{"compound": "SiH2F2 adsorbed on Si-terminated MnP-type RhSi(011) (axes b < a < c)", "method": "rev-vdW-DF2", "remark": "this method missed its lab check; some starts fell apart, so it may be short-lived", "chemisorption or physisorption energy (negative if bound) [eV]": -0.54, "energy of formation from HF(g), SiH4(g) and H2(g) [eV]": -3.02}
{"compound": "SiBr4/H(1 ML, fcc)/Ru(0001)", "system": "intact molecule, surface coverage 0.99 nm^-2", "method": "r²SCAN+rVV10", "remark": "not checked against measurements", "E_slab+ads − E_slab − E_ads,free [eV]": -0.53}
{"compound": "SiClI3* on Si-terminated CoSi2(111)", "method": "rev-vdW-DF2", "remark": "this method missed its lab check", "chemisorption or physisorption energy (negative if bound) [eV]": -0.69, "formation energy with HCl(g), SiH4(g), HI(g) and H2(g) as reference species [eV]": -3.45}
{"compound": "bare m-WO3(001) with adsorbed HfF4", "system": "intact molecule, surface coverage 0.92 nm^-2", "method": "RPBE-D3//r²SCAN+rVV10", "remark": "not checked against measurements; partly dissociated, with a bond stretched by over 18%", "E_slab+ads − E_slab − E_ads,free [eV]": -0.05}
{"compound": "bare m-HfO2(-111) with adsorbed TiCl4", "system": "intact molecule, surface coverage 0.76 nm^-2", "method": "ωB97M-V//r²SCAN+rVV10", "remark": "not checked against measurements", "E_slab+ads − E_slab − E_ads,free [eV]": -3.31}
{"compound": "SiCl4 adsorbed on the clean Pd(111) surface", "system": "intact molecule, surface coverage 0.95 nm^-2", "method": "r²SCAN+rVV10", "remark": "this method missed its lab check; at best metastable, as a reacted form is lower in r2SCAN+rVV10", "E_slab+ads − E_slab − E_ads,free [eV]": -0.91}
{"compound": "CH3I(ads) on NiAl(110) with Al/Ni termination", "method": "r²SCAN+rVV10//rev-vdW-DF2", "remark": "the same calculation in rev-vdW-DF2 missed its lab check", "chemisorption or physisorption energy (negative if bound) [eV]": -0.58, "energy of formation from CH4(g), HI(g) and H2(g) [eV]": 0.16}
{"compound": "adsorbed SnH4 on alpha-cristobalite SiO2(101), 4.9 single SiOH/nm²", "system": "intact molecule, surface coverage 0.61 nm^-2", "method": "RPBE-D3//r²SCAN+rVV10", "remark": "the same calculation in r2SCAN+rVV10 missed its lab check", "E_slab+ads − E_slab − E_ads,free [eV]": -0.22}
{"compound": "CHF3 adsorbed on the clean Ir(111) surface", "system": "intact molecule, surface coverage 0.98 nm^-2", "method": "r²SCAN+rVV10", "remark": "this method missed its lab check", "E_slab+ads − E_slab − E_ads,free [eV]": -0.28}
{"compound": "atomic Cl adsorbed on hydroxylated bixbyite In2O3(111), with 3.4 bridging OH per nm²", "system": "0.56 adsorbates per nm²", "method": "rev-vdW-DF2//r²SCAN+rVV10", "remark": "not checked against measurements; a self-trapped state could be lower; the gap nearly closes, so it's sensitive to the cell and method", "E_slab+ads − E_slab − E_ads,free [eV]": -1.54, "adsorption energy relative to ½ Cl2 [eV]": -0.13}
{"compound": "EtOH adsorbed on fluorinated rutile SnO2(110), with 4.7 terminal F and 4.7 bridging F per nm²", "system": "coverage 0.78 per nm², intact", "method": "ωB97M-V//r²SCAN+rVV10", "remark": "not checked against measurements; depends on the slab's thickness", "E_slab+ads − E_slab − E_ads,free [eV]": -0.93}
{"compound": "MoOCl4 adsorbed on Mo(110) precovered with 5.3 O per nm²", "system": "1.12 nm² cell", "method": "r²SCAN+rVV10//rev-vdW-DF2", "remark": "the same calculation in rev-vdW-DF2 missed its lab check on clean surfaces; the layer rearranges into a higher form than its reference, and a lower one may exist; an adsorbed state may be short-lived; it may split as it lands", "chemisorption or physisorption energy (negative if bound) [eV]": -5.67, "change in E_ads with respect to the pristine surface (positive = less strongly bound) [eV]": 1.13}
{"compound": "B2H6 adsorbed on bare Ni(111)", "system": "coverage 1.20 per nm², intact", "method": "rev-vdW-DF2", "remark": "the same calculation in r2SCAN+rVV10 missed its lab check; at best metastable, as a reacted form is lower in r2SCAN+rVV10", "E_slab+ads − E_slab − E_ads,free [eV]": -0.89}
{"compound": "CO adsorbed on unsupported graphene", "system": "intact molecule, surface coverage 0.77 nm^-2", "method": "r²SCAN+rVV10", "E_slab+ads − E_slab − E_ads,free [eV]": -0.13}
{"compound": "CF3COOH adsorbed on H-terminated Si(100)-(2×1) with one H per dimer atom", "system": "intact molecule, surface coverage 0.85 nm^-2", "method": "RPBE-D3//r²SCAN+rVV10", "remark": "not checked against measurements; at best metastable, as a reacted form is lower in r2SCAN+rVV10", "E_slab+ads − E_slab − E_ads,free [eV]": -0.23}
{"compound": "adsorbed SiH4 on the Si-terminated (111) surface of C54-phase TiSi2 at a N(CH3)2 precoverage of 3.7 nm⁻²", "system": "periodic surface cell of 1.36 square nanometres", "method": "RPBE//rev-vdW-DF2", "remark": "the same calculation in rev-vdW-DF2 missed its lab check on clean surfaces; an adsorbed state may be short-lived; it may split as it lands", "chemisorption or physisorption energy (negative if bound) [eV]": 0.15}